DFT results

ClIO2Sb2 [P-1]
functional: hybrid DFT (HSE06)
computed electronic band gap: 2.96 eV